According to r2SCAN+rVV10, the reaction Hf-O + NH3 → Hf-NH2 + H-O of one molecule with one Hf-O bond in glassy HfSiO4 (at one 1.97 Å bond picked for a low transition state and for a low product, with the attacked Hf bonded to 6 O, and the leaving O to 2 Hf at an angle of 107° to the bond, in the product) (remark: a learned potential made the glass; other bonds change too; the attacked bond doesn't fully break) has a distance between the attacked Hf and the leaving O of 2.13 Å, a d(Hf–N) between the attacked atom and the N from the molecule of 2.31 Å, an internuclear distance r from the transferred H to the N of the attacking molecule of 3.56 Å and an O(leaving)–H(transferred) distance of 0.97 Å. According to r2SCAN+rVV10, the reaction Hf-O + HCl → Hf-Cl + H-O of one molecule with one Hf-O bond in amorphous HfO2 (at one 2.21 Å bond picked for a low transition state, with the attacked Hf bonded to 7 O, and the leaving O to 3 Hf at angles of 93° and 122° to the bond, in the product) (remark: a learned potential made the glass; other bonds change too; the molecule falls apart with no barrier; the attacked bond doesn't fully break) has a distance between the attacked Hf and the leaving O of 2.24 Å, a d(Hf–Cl) between the attacked atom and the Cl from the molecule of 3.02 Å, an internuclear distance r from the transferred H to the Cl of the attacking molecule of 1.76 Å and an O(leaving)–H(transferred) distance of 1.01 Å. According to r2SCAN+rVV10, the reaction Hf-O + HF → Hf-F + H-O of one molecule with one Hf-O bond in amorphous Hf2Si2O5N2 (at one 2.04 Å bond picked for a low transition state, with the attacked Hf bonded to 2 N and 3 O, and the leaving O to 3 Hf at angles of 100° and 143° to the bond, in the product) (remark: a learned potential made the glass; the attacked bond doesn't fully break) has a distance between the attacked Hf and the leaving O of 2.25 Å, a d(Hf–F) between the attacked atom and the F from the molecule of 1.99 Å, an internuclear distance r from the transferred H to the F of the attacking molecule of 2.01 Å and an O(leaving)–H(transferred) distance of 0.98 Å.